According to r2SCAN+rVV10, the 119Sn Mössbauer spectrum of Cu2CdSnTe4 (I-42m) has a Sn Mössbauer isomer shift with respect to CaSnO3 or SnO2 of 2.06 mm/s, a Sn quadrupole splitting of 0.09 mm/s, a principal EFG component Vzz at the Sn site of -1.04 ×10²¹ V/m² and a η of the EFG at Sn of 0.00.
At the r2SCAN level, the 119Sn Mössbauer spectrum of YInSn (Cmcm) shows a Sn Mössbauer isomer shift with respect to CaSnO3 or SnO2 of 2.09 mm/s, a Sn quadrupole splitting of -1.78 mm/s, a principal EFG component Vzz at the Sn site of 19.4 ×10²¹ V/m² and a η of the EFG at Sn of 0.80.